Calculated properties

[r2SCAN shifted to the HSE06 gap + spin-orbit coupling] TlAtBr2 [R-3m, No. 166]: computed offset of the absorption onset above the band gap = 0.79 eV, direct absorption edge (α = 10 μm⁻¹) = 2.61 eV, linear absorption coefficient (direct transitions, 589 nm) = 0.00 per μm, ideal solar cell efficiency for a 0.5 μm thick absorber with direct absorption only = 7.3 %
[r2SCAN+rVV10 shifted to the HSE06 gap] AgMg2GaTe4 [I-42m, No. 121]: computed offset of the absorption onset above the band gap = 0.10 eV, direct absorption edge (α = 10 μm⁻¹) = 2.75 eV, linear absorption coefficient (direct transitions, 589 nm) = 0.00 per μm, ideal solar cell efficiency for a 0.5 μm thick absorber with direct absorption only = 16.6 %
[r2SCAN+rVV10 shifted to the HSE06 gap] RbKSe2 [P-62m]: computed offset of the absorption onset above the band gap = 2.27 eV, direct absorption edge (α = 10 μm⁻¹) = 4.33 eV, linear absorption coefficient (direct transitions, 589 nm) = 0.00 per μm, ideal solar cell efficiency for a 0.5 μm thick absorber with direct absorption only = 4.9 %
[r2SCAN shifted to the HSE06 gap] Tl2Ni3Se4 [Fmmm, No. 69]: computed offset of the absorption onset above the band gap = 0.60 eV, direct absorption edge (α = 10 μm⁻¹) = 1.70 eV, linear absorption coefficient (direct transitions, 589 nm) = 27 per μm, ideal solar cell efficiency for a 0.5 μm thick absorber with direct absorption only = 19.9 %
[r2SCAN+rVV10 shifted to the HSE06 gap] Cs3Bi2NpSe6 [C2/m]: computed offset of the absorption onset above the band gap = 0.52 eV, direct absorption edge (α = 10 μm⁻¹) = 3.67 eV, linear absorption coefficient (direct transitions, 589 nm) = 0.00 per μm, ideal solar cell efficiency for a 0.5 μm thick absorber with direct absorption only = 9.9 %
[r2SCAN+rVV10 shifted to the HSE06 gap] Cs3AsTe3 [C2/m]: computed offset of the absorption onset above the band gap = 0.04 eV, direct absorption edge (α = 10 μm⁻¹) = 2.64 eV, linear absorption coefficient (direct transitions, 589 nm) = 6.9 per μm, ideal solar cell efficiency for a 0.5 μm thick absorber with direct absorption only = 23.3 %
[r2SCAN+rVV10 shifted to the HSE06 gap] LiAg2AsSe4 [I-4, No. 82]: computed offset of the absorption onset above the band gap = 0.09 eV, direct absorption edge (α = 10 μm⁻¹) = 1.86 eV, linear absorption coefficient (direct transitions, 589 nm) = 43 per μm, ideal solar cell efficiency for a 0.5 μm thick absorber with direct absorption only = 30.9 %
[r2SCAN shifted to the HSE06 gap + spin-orbit coupling] BiI3 (bismuth triiodide) [P-31m, No. 162]: computed offset of the absorption onset above the band gap = 0.05 eV, direct absorption edge (α = 10 μm⁻¹) = 2.06 eV, linear absorption coefficient (direct transitions, 589 nm) = 12 per μm, ideal solar cell efficiency for a 0.5 μm thick absorber with direct absorption only = 29.0 %
[r2SCAN+rVV10 shifted to the HSE06 gap] Ba2ZnSb2 [Ibam]: computed offset of the absorption onset above the band gap = 0.30 eV, direct absorption edge (α = 10 μm⁻¹) = 1.84 eV, linear absorption coefficient (direct transitions, 589 nm) = 21 per μm, ideal solar cell efficiency for a 0.5 μm thick absorber with direct absorption only = 20.6 %
[r2SCAN+rVV10 shifted to the HSE06 gap] BaY2S4 [Cmcm, No. 63]: computed offset of the absorption onset above the band gap = 0.77 eV, direct absorption edge (α = 10 μm⁻¹) = 3.78 eV, linear absorption coefficient (direct transitions, 589 nm) = 0.00 per μm, ideal solar cell efficiency for a 0.5 μm thick absorber with direct absorption only = 6.0 %
[r2SCAN shifted to the HSE06 gap] SrLuCuSe2S [Cmcm, No. 63]: computed offset of the absorption onset above the band gap = 0.84 eV, direct absorption edge (α = 10 μm⁻¹) = 3.82 eV, linear absorption coefficient (direct transitions, 589 nm) = 0.00 per μm, ideal solar cell efficiency for a 0.5 μm thick absorber with direct absorption only = 6.1 %
[r2SCAN+rVV10 shifted to the HSE06 gap] TeSe [P1, No. 1]: computed offset of the absorption onset above the band gap = 0.10 eV, direct absorption edge (α = 10 μm⁻¹) = 1.60 eV, linear absorption coefficient (direct transitions, 589 nm) = 32 per μm, ideal solar cell efficiency for a 0.5 μm thick absorber with direct absorption only = 28.7 %
[r2SCAN+rVV10 shifted to the HSE06 gap] Ba3BiSb [P21/c]: computed offset of the absorption onset above the band gap = 0.31 eV, direct absorption edge (α = 10 μm⁻¹) = 1.64 eV, linear absorption coefficient (direct transitions, 589 nm) = 30 per μm, ideal solar cell efficiency for a 0.5 μm thick absorber with direct absorption only = 22.4 %
[r2SCAN shifted to the HSE06 gap] YCuW2O8 [P2/c, No. 13]: computed offset of the absorption onset above the band gap = 0.21 eV, direct absorption edge (α = 10 μm⁻¹) = 2.50 eV, linear absorption coefficient (direct transitions, 589 nm) = 0.00 per μm, ideal solar cell efficiency for a 0.5 μm thick absorber with direct absorption only = 14.0 %
[r2SCAN+rVV10 shifted to the HSE06 gap] BaSc2Se4 [Pnma]: computed offset of the absorption onset above the band gap = 0.63 eV, direct absorption edge (α = 10 μm⁻¹) = 2.92 eV, linear absorption coefficient (direct transitions, 589 nm) = 0.16 per μm, ideal solar cell efficiency for a 0.5 μm thick absorber with direct absorption only = 12.3 %
[r2SCAN shifted to the HSE06 gap] Ca3Ga2As4 [Pnnm, No. 58]: computed offset of the absorption onset above the band gap = 0.12 eV, direct absorption edge (α = 10 μm⁻¹) = 2.51 eV, linear absorption coefficient (direct transitions, 589 nm) = 6.5 per μm, ideal solar cell efficiency for a 0.5 μm thick absorber with direct absorption only = 24.2 %